Computed values

When the Σ83 (119)[1-10] symmetric tilt grain boundary in fcc Ag is calculated with r2SCAN (remark: may include another fault beside the boundary; a lower structure may exist), the closest Ag-Ag approach is 2.76 Å.
When Si–O bond cleavage in Si(OH)2F-OSi(OH)3 (a cluster model of SiO2) by OH⁻ in aqueous solution (with 6 extra explicit water molecules and 1 M etchant, via an associative route) is calculated with ωB97M-V/SMD//B3LYP-D4 (remark: this method missed its lab check), the gas-phase electronic component of the free-energy barrier at 25 °C is 66.8 kJ/mol, the solvation part of ΔG_act (continuum model, T = 25 °C) is -13.5 kJ/mol, the contribution of the zero-point energy change to the free energy of activation at 25 °C is -7.7 kJ/mol, the ΔH‡_thermal (25 °C, excl. ZPE) is 1.0 kJ/mol and the ΔG‡ − ΔH‡ at 25 °C (entropic term, −TΔS‡) is -3.0 kJ/mol.
When a Pca2_1 Hf0.5Zr0.5O2(111) ferroelectric capacitor with Pt(111) electrodes under short-circuit boundary conditions (idealized single-domain stack with sharp interfaces, ordered alloy film of 4 cation planes, its in-plane lattice imposed on cubic close-packed Pt, polarization taken as the change from cubic fluorite) is calculated with r²SCAN+rVV10 (remark: not checked against measurements), the bulk ⟨Δz⟩ (mean out-of-plane polar cation–anion offset) is 0.17 Å.
We ran r²SCAN+rVV10 on a C atom (in C4H12NSi; bonded to 3 H and C; one of 3 alike) of the adsorbed product of the step O-H* + SiH2(NHtBu)2 → O-SiH2(NHtBu)* + tBuNH2 on α-cristobalite SiO2(101) with 4.9 single silanols per nm² (coverage 0.61 per nm²) (remark: the product may have lower forms) and found that its d_C-H is 1.09 Å, its bond distance R(C–C) is 1.53 Å and its height h above the top non-H atom of the adsorbate-free slab is 3.5 Å.
When the nearest metal to an H on metal at interstitial H (charge -1) in amorphous In-Ga-Zn oxide (In:Ga:Zn = 1:1:4) is calculated with HSE06 on r²SCAN geometries (remark: such values missed their lab check; a learned potential made the glass; some sites include a lasting rearrangement of the glass; most sites probably have a lower form), the site-averaged magnitude of the ⁶⁷Zn NMR quadrupolar coupling C_Q (10 such Zn sites) is 21.4 MHz, the smallest magnitude of C_Q = e²qQ/h for ⁶⁷Zn among 10 sites where the species is Zn is 9.5 MHz, the unsigned ⁶⁷Zn QCC (C_Q), max. over 10 Zn sites is 36.7 MHz, the 1σ variation over 10 Zn sites in the unsigned ⁶⁷Zn NMR quadrupolar coupling C_Q is 8.7 MHz, the ⁷¹Ga nuclear quadrupole coupling constant C_Q (mean absolute value, 4 sites with Ga in that position) is 24.4 MHz and the lowest absolute value of e²qQ/h (C_Q) for ⁷¹Ga among 4 such sites occupied by gallium is 20.9 MHz.
We ran r²SCAN+rVV10 on a Pca2_1 ZrO2 (001) slab in vacuum (2 cation layers) (1×2 slab, polar c axis, 1 extra O²⁻ on the as-cut positive face and as many missing from the as-cut negative face per 53 Å² cell) (remark: not checked against measurements; the film left that phase as it relaxed, and what it became depends on the search) and found that its Δd_1,2/d_bulk (cation layers counted from the positive-polarization face) is 0.1 %.
We ran PBE0-D3(BJ)/SMD//B3LYP-D4 on B-O bond cleavage in B(OH)2-OSi(OH)3 (a borosilicate glass cluster model) by H3PO4 with H3O⁺ in aqueous solution (with 3 extra water molecules treated explicitly, 1 mol L⁻¹ preassembled etchant, via an associative pathway) (remark: this method missed its lab check) and found that its maximum Gibbs energy rise from the reactants or any minimum to a later transition state at 25 °C is 50.0 kJ/mol and its log₁₀(k_TST/s⁻¹) per bond (25 °C, [preassociated etchant] = 1 M) is 4.0.
When the band of the antisymmetric Ge-H stretch of GeH3 bonded to Si (2 modes per cell) at the reacting site after the step GeH4(g) → GeH3* + H* (at the two atoms of one dimer (bare Si and bare Si)) on clean Si(001)-2×1 (2.4 nm² cell) is calculated with rev-vdW-DF2 (remark: the product may have lower forms), the mean harmonic wavenumber weighted by IR intensity is 2058 cm^-1.